DFT results

With r2SCAN, we obtain for Ni2B (P-1) an unscreened Drude plasma frequency ħω_p of 4.52 eV, a minimum unscreened plasma energy over polarizations of 3.61 eV, a lowest plasmon energy of 21.60 eV, a −ε1/ε2 at 633 nm of 0.13, a solar energy absorption of an opaque layer of 41 % and a visible light transmission (VLT) through a 10 nm film of 27 %.